Computed values

compound	symmetry	functional	result
Au$_{6}$Pd$_{2}$Sc	No. 12	DFT (r2SCAN)	average volume of scandium atoms by Bader partitioning 9.8 Å^3; average volume of palladium atoms by Bader partitioning 16.5 Å^3; average volume of gold atoms by Bader partitioning 18.4 Å^3
Sc4GeTe2S	P2/m	DFT (r2SCAN)	average volume of scandium atoms by Bader partitioning 11.8 Å^3; average volume of germanium atoms by Bader partitioning 31.2 Å^3; average volume of tellurium atoms by Bader partitioning 36.5 Å^3; average volume of sulfur atoms by Bader partitioning 27.2 Å^3
RuTiZr	No. 63	DFT (r2SCAN)	average volume of zirconium atoms by Bader partitioning 14.9 Å^3; average volume of titanium atoms by Bader partitioning 13.5 Å^3; average volume of ruthenium atoms by Bader partitioning 23.3 Å^3
BaAu2SnBi	I-4m2	r2SCAN+rVV10	average volume of barium atoms by Bader partitioning 27.6 Å^3; average volume of gold atoms by Bader partitioning 27.7 Å^3; average volume of tin atoms by Bader partitioning 25.6 Å^3; average volume of bismuth atoms by Bader partitioning 28.1 Å^3
Ga$_{2}$Ni$_{4}$TiSc	No. 187	DFT (r2SCAN)	average volume of scandium atoms by Bader partitioning 10.5 Å^3; average volume of titanium atoms by Bader partitioning 10.1 Å^3; average volume of nickel atoms by Bader partitioning 14.8 Å^3; average volume of gallium atoms by Bader partitioning 14.6 Å^3
Cr$_{2}$Nb$_{4}$C$_{3}$P$_{3}$	No. 15	DFT (r2SCAN)	average volume of niobium atoms by Bader partitioning 11.9 Å^3; average volume of chromium atoms by Bader partitioning 9.1 Å^3; average volume of carbon atoms by Bader partitioning 11.7 Å^3; average volume of phosphorus atoms by Bader partitioning 18.0 Å^3
C14H26CoO20S2	P-1	r2SCAN+U+rVV10	average volume of cobalt atoms by Bader partitioning 9.3 Å^3; average volume of hydrogen atoms by Bader partitioning 2.7 Å^3; average volume of carbon atoms by Bader partitioning 9.1 Å^3; average volume of oxygen atoms by Bader partitioning 17.4 Å^3; average volume of sulfur atoms by Bader partitioning 5.3 Å^3
CaTiO$_{3}$ (calcium titanate)	No. 148	DFT (r2SCAN)	average volume of calcium atoms by Bader partitioning 11.6 Å^3; average volume of titanium atoms by Bader partitioning 7.1 Å^3; average volume of oxygen atoms by Bader partitioning 13.9 Å^3
AlTi$_{4}$AsN$_{2}$	No. 187	DFT (r2SCAN)	average volume of titanium atoms by Bader partitioning 9.6 Å^3; average volume of aluminum atoms by Bader partitioning 22.1 Å^3; average volume of arsenic atoms by Bader partitioning 19.8 Å^3; average volume of nitrogen atoms by Bader partitioning 11.8 Å^3
Al$_{5}$Mn	No. 51	DFT (r2SCAN)	average volume of manganese atoms by Bader partitioning 20.1 Å^3; average volume of aluminum atoms by Bader partitioning 14.3 Å^3
Au$_{2}$PtNi	No. 99	DFT (r2SCAN)	average volume of nickel atoms by Bader partitioning 10.1 Å^3; average volume of platinum atoms by Bader partitioning 16.7 Å^3; average volume of gold atoms by Bader partitioning 17.2 Å^3
Au$_{2}$FeY$_{5}$	No. 55	DFT (r2SCAN)	average volume of yttrium atoms by Bader partitioning 18.9 Å^3; average volume of iron atoms by Bader partitioning 32.5 Å^3; average volume of gold atoms by Bader partitioning 38.2 Å^3
YNi6Si6	P-4b2	DFT (r2SCAN)	average volume of yttrium atoms by Bader partitioning 14.3 Å^3; average volume of nickel atoms by Bader partitioning 12.5 Å^3; average volume of silicon atoms by Bader partitioning 12.3 Å^3
Ba3CaMg4	P4/mmm	DFT (r2SCAN)	average volume of barium atoms by Bader partitioning 36.4 Å^3; average volume of calcium atoms by Bader partitioning 19.4 Å^3; average volume of magnesium atoms by Bader partitioning 46.2 Å^3
GaPt$_{4}$Ca$_{2}$Ge$_{3}$	No. 115	DFT (r2SCAN)	average volume of calcium atoms by Bader partitioning 13.4 Å^3; average volume of platinum atoms by Bader partitioning 24.2 Å^3; average volume of gallium atoms by Bader partitioning 14.1 Å^3; average volume of germanium atoms by Bader partitioning 16.2 Å^3
MnAcBaN$_{4}$	No. 11	DFT (r2SCAN)	average volume of barium atoms by Bader partitioning 26.1 Å^3; average volume of manganese atoms by Bader partitioning 7.5 Å^3; average volume of actinium atoms by Bader partitioning 22.0 Å^3; average volume of nitrogen atoms by Bader partitioning 17.1 Å^3
Al$_{2}$Ir$_{2}$NiCoV$_{2}$	No. 115	DFT (r2SCAN)	average volume of vanadium atoms by Bader partitioning 9.2 Å^3; average volume of cobalt atoms by Bader partitioning 13.1 Å^3; average volume of nickel atoms by Bader partitioning 13.3 Å^3; average volume of iridium atoms by Bader partitioning 24.4 Å^3; average volume of aluminum atoms by Bader partitioning 5.0 Å^3
BiGa2Al(BO3)4	C2	DFT (r2SCAN)	average volume of bismuth atoms by Bader partitioning 16.4 Å^3; average volume of gallium atoms by Bader partitioning 6.8 Å^3; average volume of aluminum atoms by Bader partitioning 3.3 Å^3; average volume of boron atoms by Bader partitioning 1.4 Å^3; average volume of oxygen atoms by Bader partitioning 12.7 Å^3
SnZr$_{6}$Te	No. 200	DFT (r2SCAN)	average volume of zirconium atoms by Bader partitioning 19.5 Å^3; average volume of tin atoms by Bader partitioning 29.7 Å^3; average volume of tellurium atoms by Bader partitioning 30.3 Å^3
CdEr$_{2}$Ge$_{2}$	No. 127	DFT (r2SCAN)	average volume of erbium atoms by Bader partitioning 17.0 Å^3; average volume of cadmium atoms by Bader partitioning 24.7 Å^3; average volume of germanium atoms by Bader partitioning 24.6 Å^3
TlLi$_{3}$	No. 225	DFT (r2SCAN)	average volume of lithium atoms by Bader partitioning 4.1 Å^3; average volume of thallium atoms by Bader partitioning 60.9 Å^3
InAu$_{2}$Ca$_{3}$	No. 123	DFT (r2SCAN)	average volume of calcium atoms by Bader partitioning 14.3 Å^3; average volume of gold atoms by Bader partitioning 34.1 Å^3; average volume of indium atoms by Bader partitioning 39.1 Å^3
RbTlPbF4	I4mm	DFT (r2SCAN)	average volume of rubidium atoms by Bader partitioning 24.7 Å^3; average volume of thallium atoms by Bader partitioning 30.6 Å^3; average volume of lead atoms by Bader partitioning 23.6 Å^3; average volume of fluorine atoms by Bader partitioning 16.2 Å^3
Nb2RhSi2	C2/m	DFT (r2SCAN)	average volume of niobium atoms by Bader partitioning 14.7 Å^3; average volume of rhodium atoms by Bader partitioning 17.8 Å^3; average volume of silicon atoms by Bader partitioning 14.2 Å^3